Within ωB97X-D3(BJ), the gas-phase ligand exchange Ni(CH2CHCH2)Cp + SiCl(CH3)3 → NiCpCl + Si(CH2CHCH2)(CH3)3 is found to have a transition-state entropy at 298 K and 1 bar (relative to the separated reactants, singlet path) of -179.3 J/(mol K) and a zero-point contribution to the transition-state enthalpy (relative to the separated reactants, singlet path) of 4.0 kJ/mol.
The reaction O(surface) + 2 HF(g) → 2 F(surface) + H2O(g) on hexagonal La2O3(0001), initially bare, with 1.7 O per nm² each replaced by 2 F (1.20 nm² cell) was studied in rev-vdW-DF2//r2SCAN+rVV10 (remark: not checked against measurements), where its mean reaction energy (from zero up to this coverage) equals -2.39 eV and its mean reaction energy (from 0.8 per nm² up to this coverage) equals -2.59 eV.
One H2O molecule in amorphous Nb2O5 network (at one cell's bottleneck, centred 1.93 Å from the nearest atom of the undisturbed glass, closest contact H to O 1.69 Å) was studied in PBE0-D3(BJ) on r2SCAN+rVV10 geometries (remark: not checked against measurements; a learned potential made the glass; for the intact gas, which may also react with the glass), where its barrier to permeation (highest point of the easiest path through the glass, relative to the free gas) equals 0.23 eV and its barrier to diffusion (highest point of the easiest path through the glass, relative to the lowest site) equals 1.49 eV.
Within PBEsol ΔSCF on r2SCAN+rVV10 geometries, a C atom (in C4H12NSi; bonded to 2 H, N and C; one of 2 alike) of the adsorbed product of the step SiH2(NEt2)2 → SiH2(NEt2)* + NEt2* on bare monoclinic HfO2(-111) (coverage 0.76 per nm²) (remark: not checked against measurements; the product may have lower forms) is found to have a core-level C 1s binding-energy shift (relative to C bonded to 2 H, N and C in gaseous SiH2(NEt2)2) of 0.03 eV.